We ran DFT-HSE06 on the (100) RhCo₈ surface (#139) (11.2 Å slab) (remark: doubtful: it includes the strain energy of another functional's geometry) and found that its surface energy σ is 2.15 J/m2.
When the (101̄1) V₆Fe₇ surface (#166) (3.9 Å slab) is calculated with SevenNet-0 (machine-learned potential), the surface energy σ is 2.92 J/m2.
When the (100) BaIrNiAs₂ surface (#119) (4.0 Å slab) is calculated with MACE-MPA-0 (machine-learned potential), the surface energy σ is 0.61 J/m2.
We ran DFT-PBEsol on the (100) surface of NdAuSb2 (P4/nmm) (6.6 Å film) and found that its surface energy σ is 0.90 J/m2.